DFT results

At the hybrid DFT (HSE06) level, a N dopant on an O site in NASICON-type RbSn2(PO4)3 (at (0.09, 0.86, 0.7), Wyckoff 18f) shows a (+/0) charge transition level above the VBM of 1.32 eV, a (+/0) charge transition level below the CBM of 4.38 eV, a (0/−) charge transition level above the VBM of 3.10 eV and a (0/−) charge transition level below the CBM of 2.60 eV. At the hybrid DFT (HSE06) level, Ga on Al's site next to a vacancy of Al in theta-Al2O3 (C2/m) (remark: Ga_Al–v_Al(-3) may not be converged) shows a (2−/3−) charge transition level above the VBM of 2.41 eV and a (2−/3−) charge transition level below the CBM of 4.15 eV. At the hybrid DFT (HSE06) level, a F dopant on a N site adjacent to a Ga vacancy in gallium nitride shows a (2+/+) charge transition level above the VBM of 0.48 eV, a (2+/+) charge transition level below the CBM of 2.72 eV, a (+/0) charge transition level above the VBM of 1.09 eV, a (+/0) charge transition level below the CBM of 2.10 eV, a (0/−) charge transition level above the VBM of 1.53 eV and a (0/−) charge transition level below the CBM of 1.67 eV. At the r2SCAN with HSE06 band edges level, a P dopant on a S site in indium sulfide (I41/amd) (16h position, fractional coordinates 0, 0.02, 0.41) shows a (+/0) charge transition level above the VBM of 0.36 eV, a (+/0) charge transition level below the CBM of 1.51 eV, a (0/−) charge transition level above the VBM of 0.64 eV and a (0/−) charge transition level below the CBM of 1.23 eV. At the hybrid DFT (HSE06) level, a Ti dopant on a Mg site in magnesium oxide shows a (2+/+) charge transition level above the VBM of 3.08 eV, a (2+/+) charge transition level below the CBM of 3.46 eV, a (+/0) charge transition level above the VBM of 4.95 eV and a (+/0) charge transition level below the CBM of 1.59 eV. According to r2SCAN+rVV10 with HSE06 band edges, a Cd self-interstitial in ordered Cd0.5Zn0.5Te (R3m) (remark: further charges may be stable) has a (2+/+) charge transition level above the VBM of 1.30 eV, a (2+/+) charge transition level below the CBM of 0.39 eV, a (+/0) charge transition level above the VBM of 1.31 eV and a (+/0) charge transition level below the CBM of 0.37 eV. At the r2SCAN with HSE06 band edges level, a Sr dopant on an Ag site in AgAlGe2O6 (C2/c) shows a (+/−) charge transition level above the VBM of 2.95 eV and a (+/−) charge transition level below the CBM of 0.29 eV. At the PBE0 level, a Sc dopant on a Hf site adjacent to a Zr dopant on a Hf site in monoclinic hafnium oxide (P21/c) shows a (+/0) charge transition level above the VBM of 0.65 eV and a (0/−) charge transition level above the VBM of 0.92 eV. At the hybrid DFT (HSE06) level, a Sc self-interstitial in scandium vanadate (Cmcm) shows a (3+/2+) charge transition level above the VBM of 2.73 eV, a (3+/2+) charge transition level below the CBM of 1.90 eV, a (2+/+) charge transition level above the VBM of 3.05 eV and a (2+/+) charge transition level below the CBM of 1.57 eV. At the hybrid DFT (HSE06) level, Mg on Si's site in MgSiP2 (Pna21) (remark: further charges may be stable) shows a (−/2−) charge transition level above the VBM of 0.86 eV and a (−/2−) charge transition level below the CBM of 1.69 eV. At the DD-RSH-CAM level, Zr on Ba's site in BaZrN2 (P4/nmm) (remark: further charges may be stable) shows a (2+/+) charge transition level above the VBM of 2.35 eV, a (2+/+) charge transition level below the CBM of 0.02 eV, a (+/0) charge transition level above the VBM of 2.37 eV and a (+/0) charge transition level below the CBM of 0.00 eV. At the PBE0 level, a F dopant on an O site adjacent to a Nb dopant on a Zr site in monoclinic zirconia (P21/c) shows a (2+/+) charge transition level above the VBM of 3.86 eV and a (+/0) charge transition level above the VBM of 4.47 eV.